revPBE run on δ′-niobium mononitride, -2.4% biaxial strain in the (0001) plane finished: density of states within about 0.2 eV of the Fermi level = 0.175 states/eV per atom, mean Fermi velocity = 4.526 10⁵ m/s